r2SCAN meta-GGA run on tetragonal NbNiIrAl (I-4m2, #119) finished: average interband dielectric loss factor ε″ over the 800–2500 nm band = 26
r2SCAN meta-GGA run on CaPd2Au5 (Pbam) finished: small-sphere absorption in water over the 400–700 nm range = 22 μm²/μm³, small-sphere absorption in water over the 700–1350 nm range = 5.4 μm²/μm³